We ran HSE06 (partly with r2SCAN force constants) + T-matrix on Co on C's site in 3C-SiC [F-43m] (charge +1, Co relaxed off the site, like an interstitial beside a vacancy) (remark: not checked against measurements; the defect's scattering is probably a little low; a charged defect's resonance can depend on the cell's size; from a small supercell, whose images affect the defect strongly; rough, as a distortion around the defect is nearly unstable) and found that its frequency of the lowest phonon-scattering resonance, sharp or broad, determined from scattering phase shifts is 2.8 THz.